{"formula": "K₃NbO₄", "sg": "Imm2", "xc": "PBEsol", "remark": "without LO-TO splitting", "maximum zone-center phonon frequency (no LO-TO splitting) [cm^-1]": 835}